Computed values

According to DFT-r2SCAN, ZrCdO3 (space group #62) has a compression modulus of 182 GPa.

At the r2SCAN+D3(BJ) level, ZrTeHI (space group R3m) shows a compression modulus of 36 GPa.

At the rev-vdW-DF2 level, CdBa2SeO6 (space group #225) shows a compression modulus of 122 GPa.

At the MACE-MPA-0 (machine-learned potential) level, W2Ni2Si3Ge (space group #99) (remark: doubtful: the cell is unstable against strain in DFT) shows a compression modulus of 202 GPa.